{"compound": "VMn2GaO6", "space_group": "R3", "system": "+1.6% biaxial strain in the (0001) plane", "method": "DFT (PBEsol)", "density of states within about 0.2 eV of the Fermi level [states/eV per atom]": 0.376, "spin polarisation near the Fermi level [%]": 99.74, "largest spin moment on one atom [μB]": 3.590, "energy relative to the unstrained cell [meV/atom]": 5.053, "mean in-plane stress, positive in tension [GPa]": 5.458}